Formula & Symmetry & Theory & Remark & Magnetic moment per atom [μB per atom] & lab value \\
\hline
MgCoF6 & R-3 & r2SCAN+U & - & 0.00 & - \\
DyPd2Si & Pnma & DFT-r2SCAN & 4f moments left out & 0.00 & saturation moment per atom 1.84 μB (Fe3C type) \\
copper thiophosphate (Cu$_{3}$PS$_{4}$) & #121 & HSEsol & - & 0.00 & - \\
Cs$_{2}$CdV$_{2}$O$_{6}$Cl$_{2}$ & #8 & DFT-r2SCAN & - & 0.00 & - \\
RbBaGaBi$_{2}$ & #36 & DFT-r2SCAN & - & 0.00 & - \\
ordered Cs$_{0.5}$K$_{0.5}$VCl$_{3}$ & #59 & r2SCAN+rVV10 & - & 0.00 & - \\
Fe4As & R-3m & DFT-r2SCAN & - & 2.10 & - \\
Ba$_{2}$AuScO$_{4}$ & #123 & DFT-r2SCAN & - & 0.00 & - \\
CsLuCdTe$_{3}$ & #63 & DFT-HSE06 & - & 0.00 & - \\
LiGd$_{2}$AuO$_{6}$ & #14 & DFT-PBE & - & 0.00 & - \\
La$_{2}$Bi$_{4}$Te$_{7}$F$_{4}$ & #166 & r2SCAN+rVV10 & - & 0.00 & - \\
triclinic Be$_3$AgBSe$_5$ & P1, No. 1 & HSEsol & - & 0.00 & - \\
Sr$_{2}$MnRuO$_{6}$ & #87 & r2SCAN+U & - & 0.00 & - \\
lead(II) oxide (PbO) & #129 & DFT-r2SCAN & - & 0.00 & - \\
devitrite (Na$_{2}$Ca$_{3}$Si$_{6}$O$_{16}$) & - & DFT-r2SCAN & - & 0.00 & - \\
NaTiSi2O6 & C2/c & r2SCAN+U & the magnetic order is undecided & 0.00 & - \\
rhombohedral rubidium germanium bromide & #160 & DFT-r2SCAN & - & 0.00 & - \\
CsVWCl7 & P42/mmc & r2SCAN+rVV10 & - & 0.06 & - \\
YbZrF$_{6}$ & #225 & PBE0 & - & 0.00 & - \\
CuPdO$_{2}$ & #53 & DFT-PBE & - & 0.00 & - \\
LaCo$_{4}$Ni$_{5}$Zn$_{4}$ & #140 & DFT-r2SCAN & the magnetic order is undecided & 0.53 & - \\
silica sodalite (SiO$_{2}$) & - & DFT-PBE & - & 0.00 & - \\
Ti$_{3}$HgN & #221 & DFT-PBEsol & the magnetic order is undecided & 0.13 & - \\
Bi2CoMnO6 & P21/c & r2SCAN+U & - & 0.60 & - \\
ZrSiTe & P4/nmm & rev-vdW-DF2 & - & 0.00 & - \\
Ba$_{2}$TcO$_{4}$ & #139 & DFT-HSE06 & - & 0.00 & - \\
SrCrO4 & P6222 & DFT-r2SCAN & - & 0.00 & - \\
divanadium phosphide (V$_{2}$P) & #62 & DFT-r2SCAN & - & 0.00 & - \\
Ni$_{3}$O$_{4}$ & #65 & r2SCANh & - & 0.00 & - \\
CsK$_{2}$Bi & #225 & HSEsol & - & 0.00 & - \\
ordered SrIn$_{0.5}$Al$_{1.5}$ & #194 & DFT-PBE & - & 0.00 & - \\
ScIr$_{3}$B$_{4}$ & #176 & DFT-PBE & - & 0.00 & - \\